Simulation summary

Calculations on Ba2CaBi2 (Pnma) with G0W0 with spin-orbit coupling yield a theoretical band gap of 0.63 eV. Calculations on La₄LuBiV₆O₂₄ (C2, no. 5) with DFT-HSE06 yield a theoretical band gap of 4.26 eV. Calculations on Pb₂ZrO₆ (Cmmm, no. 65) with DFT-HSE06 yield a theoretical band gap of 1.16 eV. Calculations on NaAcO₂ (P2₁/c, no. 14) with DFT-HSE06 yield a theoretical band gap of 4.71 eV.